Task: estimate the PBE result for YbRh2Si2 in I4/mmm.
Answer: mass density 8.74 g/cm3, energy above the lowest-energy combination of other phases -107 meV/atom, cohesive energy 5.49 eV per atom and electronic density of states at the Fermi level N(E<sub>F</sub>) 0.56 per eV per atom

Task: estimate the PBEsol result for trigonal Ba<sub>2</sub>Cu<sub>2</sub>Ga in P-3m1.
Answer: Allen–Dynes logarithmic average frequency 6.9 meV, London magnetic penetration depth of the defect-free crystal 69 nm, ξ<sub>0</sub> (clean limit) 157 nm, Fermi-surface variation of the superconducting energy gap Δ 90 % and λ⟨ω²⟩ 54 meV²

Task: estimate the r2SCAN result for tetragonal NaBeP in P4/nmm.
Answer: mass density 2.22 g/cm3, energy above the lowest-energy combination of other phases 25 meV/atom and cohesive energy 3.32 eV per atom

Task: estimate the HSE06 result for tetragonal TlAgBe<sub>2</sub>Te<sub>4</sub> in I-4.
Answer: calculated smallest direct gap 0.79 eV

Task: estimate the isotropic Eliashberg theory in PBEsol result for tetragonal LuRu<sub>2</sub>Si<sub>2</sub> in I4/mmm.
Answer: isotropic Eliashberg T<sub>c</sub> 0.0 K

Q: What does HSE06 give for tetragonal ReAlSi in I4mm?
A: The calculated smallest direct gap is 1.40 eV.

Task: estimate the r2SCAN result for HgZr(AsO4)2 in C2/m.
Answer: mean atomic volume 15.8 Å3/atom

Q: What does r2SCAN give for hexagonal Y<sub>2</sub>Ga<sub>2</sub>AlSi in P-6m2?
A: The net magnetic moment μ is 0.00 μB per atom.

Task: estimate the r2SCAN+rVV10 result for cubic RhPS in P2<sub>1</sub>3.
Answer: formation energy from the elements -0.87 eV per atom

Q: What does r2SCAN+rVV10 give for rhombohedral LiBi<sub>2</sub>InTe<sub>4</sub> in R-3m?
A: The mass density is 6.98 g/cm3, the energy above the lowest-energy combination of other phases is 48 meV/atom and the cohesive energy is 2.86 eV per atom.

Task: estimate the PBE result for triclinic LiBeH<sub>2</sub>(BH<sub>4</sub>) in P1.
Answer: mean atomic volume 12.4 Å3/atom

Task: estimate the r2SCAN result for tetragonal Li<sub>2</sub>CaPH in P4/mmm.
Answer: calculated smallest direct gap 1.55 eV

Task: estimate the r2SCAN+rVV10 result for monoclinic zirconium tetrachloride in C2/m.
Answer: net magnetic moment μ 0.00 μB per atom

Q: What does the Wannier-Mott model (on r2SCAN's masses and permittivity) give for orthorhombic K<sub>2</sub>AgAs in Cmcm?
A: The Wannier-Mott exciton binding energy is 0.142 eV and the a<sub>exc</sub> (Wannier-Mott) is 8.3 Å.

Task: estimate the r2SCAN+rVV10 result for monoclinic ordered ZrSe<sub>1.5</sub>S<sub>1.5</sub> in Pm (remark: without LO-TO splitting).
Answer: maximum zone-center phonon frequency (no LO-TO splitting) 528 cm-1

Q: What does r2SCAN give for orthorhombic MoZn<sub>2</sub> in Cmcm?
A: The net magnetic moment μ is 0.00 μB per atom.

Task: estimate the vdW-DF3-opt2 result for tetragonal Hf<sub>2</sub>NbTe<sub>2</sub> in I4/mmm.
Answer: mean atomic volume 23.6 Å3/atom

Task: estimate the r2SCAN+rVV10 result for trigonal LuAgTe<sub>2</sub> in P3m1.
Answer: ε(0) 15.0

Task: estimate the r2SCAN result for tetragonal calcium perrhenate in I-4.
Answer: formation energy from the elements -2.14 eV per atom

Q: What does r2SCAN give for tetragonal Li<sub>4</sub>MgInSn<sub>4</sub> in P4/mmm?
A: The resistivity ρ at 300 K is 11.8 uOhm cm.

Task: estimate the r2SCAN result for rock-salt EuS in Fm-3m.
Answer: maximum on-site magnetic moment 6.79 μB, saturation magnetisation μ_0M_s 1.61 T, spin polarization ratio at the Fermi energy (absolute value) 87 % and E(lowest non-FM order) − E(FM) 27 meV per magnetic atom
As measured, it has a saturation magnetisation of 1.558 T (0 K).

Task: estimate the r2SCAN result for tetragonal RhIr<sub>8</sub>Pt in P4/m.
Answer: calculated bandgap energy 0.00 eV

Task: estimate the r2SCAN result for cubic NaHfFeH<sub>6</sub> in F-43m.
Answer: mean atomic volume 7.5 Å3/atom

Task: estimate the r2SCAN result for orthorhombic Y<sub>2</sub>(CO<sub>3</sub>)<sub>2</sub>(SO<sub>4</sub>) in P2<sub>1</sub>2<sub>1</sub>2.
Answer: formation energy from the elements -2.35 eV per atom